Computed values

Rb2NaNp3O12 (R-3m); r2SCAN meta-GGA; average Bader charge of Rb 0.93 e; average Bader charge of Na 0.90 e; average Bader charge of Np 2.96 e; average Bader charge of O -0.97 e
Zr₅CuPb₃ (P6₃/mcm, No. 193); r2SCAN meta-GGA; mean imaginary dielectric constant ε₂ due to interband transitions at wavelengths of 800 to 2500 nm 27
La₆Ge₂RuS₁₄ (P3, No. 143); r2SCAN meta-GGA; C11 111 GPa; C12 38.9 GPa; C13 43.8 GPa; C33 88.4 GPa; C44 35.5 GPa; C14 -0.5 GPa
Pd2IrS2 (Ibam); r2SCAN meta-GGA; L* (CIELAB colour) 77; a* (CIELAB colour) -2; yellowness (b*) 2; C*ab 3
Tl₃ScU₂Se₆ (C2/m, No. 12); r²SCAN+rVV10; energy separation to the next valence band of the same spin 0.00 eV
Rh₂SeSBr₂ (Cm, No. 8); r²SCAN+rVV10; effective mass of holes in a direction inclined at 3° to [10−1] 0.95 m0; b-axis hole mass mh,b 1.9 m0; mh* (22° from c*) 2.5 m0
KCu₂H₃Se₂O₁₀ (C2/m, No. 12); r²SCAN+U; calculated min. direct gap 2.19 eV
LaNi₂Sn (Pmma, No. 51); r2SCAN meta-GGA; G-modulus 24.6 GPa; Young's modulus 66.7 GPa; Poisson's ratio (μ) 0.36; mass density 7.87 g cm⁻³; bulk modulus of elasticity 76.1 GPa; elastic anisotropy index Aᵁ 4.5
Ba₂CuTaS₆ (P-3m1, No. 164); r2SCAN meta-GGA; mass density 5.19 g cm⁻³
wurtzite BeS (P63mc); r²SCAN shifted to the HSE06 gap; lowest photon energy with direct absorption coefficient α_dir ≥ 1 μm⁻¹ 6.40 eV; calculated onset–gap separation (E_onset − E_gap) 1.75 eV; lowest photon energy with direct absorption coefficient α_dir ≥ 10 μm⁻¹ 6.60 eV; optical absorption coefficient for vertical transitions at a wavelength of 589 nm 0.00 per μm; ideal solar cell efficiency for a 0.5 μm thick absorber with direct absorption only 0.0 %
TmNi₃Ga₂ (P6/mmm, No. 191); r2SCAN meta-GGA; electric field gradient Vzz at Ga -9.08 ×10²¹ V/m²; gallium electric field gradient (EFG) asymmetry parameter 0.57; Ga quadrupolar coupling magnitude 37.6 MHz; highest Ga NQR frequency 19.8 MHz
Na2PtF6 (P42/mnm); r2SCAN meta-GGA; Pt 5d PDOS per atom integrated over occupied states 7.4; centroid of the occupied Pt 5d PDOS (E_VBM = 0) -3.08 eV; F 2p PDOS per atom integrated over occupied states 5.6; centroid of the occupied F 2p PDOS (E_VBM = 0) -3.33 eV
CaNi₂Zn₃ (P6/mmm, No. 191); r2SCAN meta-GGA; absorptive part of the interband relative permittivity at 0.5 eV 64; absorptive part of the interband relative permittivity at 0.75 eV 36; absorptive part of the interband relative permittivity at 1 eV 31; absorptive part of the interband relative permittivity at 1.25 eV 14; absorptive part of the interband relative permittivity at 1.5 eV 12; absorptive part of the interband relative permittivity at 2 eV 13
Pt2AsO6 (P42/mnm); r2SCAN meta-GGA; O 2p PDOS per atom integrated over occupied states 4.7; band center ε_2p − EF of occupied O states -5.39 eV
β′-gadolinium molybdate; r2SCAN meta-GGA; electron effective mass mn* (density of states) 2.8 m0; Nc at 300 K 1.2e+20 cm⁻³; energy of the next same-spin conduction band above the lowest conduction band 0.00 eV; mh* (DOS) 24 m0; valence-band effective DOS at 300 K 2.9e+21 cm⁻³; energy separation to the next valence band of the same spin 0.00 eV
VMoN₂ (P6₃/mmc, No. 194); r2SCAN meta-GGA; ρ × λ (worst axis) 17.9 ×10⁻¹⁶ Ω m²
LaMg9Al3 (C2/m); r2SCAN meta-GGA; L* (CIELAB colour) 90; a* (CIELAB colour) 0.00; yellowness (b*) 2; C*ab 2
Au₅Sn₄Sb (R-3m, No. 166); r2SCAN meta-GGA; absorptive part of the interband relative permittivity at 0.5 eV 129; absorptive part of the interband relative permittivity at 0.75 eV 50; absorptive part of the interband relative permittivity at 1 eV 27; absorptive part of the interband relative permittivity at 1.25 eV 24; absorptive part of the interband relative permittivity at 1.5 eV 19; absorptive part of the interband relative permittivity at 2 eV 18
SrPbSiS₄ (P2₁/m, No. 11); r²SCAN+SOC; valence-band spin splitting 0.00 meV; linear spin-splitting coefficient for holes 0.00 eV Å; spin splitting ΔCB 0.00 meV; spin-splitting parameter α of the conduction band 0.00 eV Å
C₂H₅N₃S₂ (P2₁, No. 4); r²SCAN+rVV10; S 3p PDOS per atom integrated over occupied states 4.4; centroid of the occupied S 3p PDOS (E_VBM = 0) -1.78 eV
SrCaAgSi3 (Fmmm); r2SCAN meta-GGA; orbital-resolved DOS at EF for Sr 4d (eV⁻¹ per Sr atom) 0.11; orbital-resolved DOS at EF for Ca 3d (eV⁻¹ per Ca atom) 0.15; orbital-resolved DOS at EF for Ag 4d (eV⁻¹ per Ag atom) 0.012; orbital-resolved DOS at EF for Si 3p (eV⁻¹ per Si atom) 0.11
Ir₂In₂B (Immm, No. 71); r2SCAN meta-GGA; mean Ir Bader volume 19.6 Å^3; mean In Bader volume 16.4 Å^3; mean B Bader volume 7.7 Å^3
LaAgAl3 (I4mm); r2SCAN meta-GGA; Drude plasma energy ħΩ_p 4.03 eV; root-mean-square Fermi velocity 7.17 ×10⁵ m/s; ρ0 × λ 22.9 ×10⁻¹⁶ Ω m²; plasma frequency along the direction where it is lowest 3.58 eV; maximum plasma frequency 4.24 eV; figure of merit ρλ along the optimal transport axis 21.6 ×10⁻¹⁶ Ω m²
Y₄IrInGe₄ (C2/m, No. 12), Mössbauer signal from 193Ir nuclei; r2SCAN meta-GGA; Ir isomer shift relative to Ir metal -0.49 mm/s